DFT results

We ran r2SCAN on the (211̄) facet of monoclinic bismuth uranate (P2₁/c) and found that its specific surface energy is 0.67 J m⁻².
When TlCu3ZnS3 (Pmm2) is calculated with HSE06, the theoretical VBM–CBM gap is 1.63 eV.
When the (132) surface of Na4MgWO6 (C2/c) is calculated with r²SCAN+rVV10, the specific surface energy is 0.96 J m⁻².
We ran r2SCAN on orthorhombic RhSi₃ (Cmce) and found that its enthalpy of formation is -0.24 eV per atom.
When orthorhombic barium zirconium selenide (Pnma) is calculated with an optimally tuned hybrid (PBE-based, with a spin-orbit correction), the theoretical Eg^dir − Eg (optimally tuned hybrid) is 0.00 eV.
We ran r2SCAN on orthorhombic Ca₃Y₂Sb₄ (Pna2₁) and found that its volume per atom is 30.1 Å^3/atom.
We ran r2SCAN on cubic Ag₃(SeO₄)F (P4̄3m) and found that its enthalpy of formation is -0.66 eV per atom.
We ran r²SCAN+rVV10 on tetragonal Mn₅S₈ (P4̄) and found that its enthalpy of formation is -0.69 eV per atom.
We ran r²SCAN+rVV10 on SbSiSe4 (P-1) and found that its enthalpy of formation is -0.34 eV per atom.
When monoclinic In₂Ge₃Sb₂ (Pm) is calculated with r²SCAN+rVV10, the volume per atom is 29.5 Å^3/atom.
When orthorhombic MgNi₂Bi₄ (Cmcm) is calculated with r²SCAN+rVV10, the crystal density is 9.69 g/cm^3, the decomposition energy (negative if stable) is -26 meV per atom, the crystal binding energy relative to isolated atoms is 3.23 eV per atom and the DOS at the Fermi level is 0.41 per eV per atom.
We ran r2SCAN on tetragonal dimolybdenum carbide (I4₁/amd) and found that its magnetic moment per atom is 0.00 μ_B/atom.